[r2SCAN] Cu (space group Fm-3m), under a constant hydrostatic pressure of 4 GPa, in shear on (111) along [11-2], other stresses relaxed, stress and strain counted from the hydrostatic state: separation of the neighboring copper atoms pulled apart most when sheared to 0% strain = 2.507 Å, separation of the neighboring copper atoms pulled apart most when sheared to 1.4% strain = 2.522 Å, separation of the neighboring copper atoms pulled apart most when sheared to 3.5% strain = 2.543 Å, separation of the neighboring copper atoms pulled apart most when sheared to 7% strain = 2.581 Å, separation of the neighboring copper atoms pulled apart most when sheared to 10.5% strain = 2.618 Å, separation of the neighboring copper atoms pulled apart most when sheared to 12.2% strain = 2.637 Å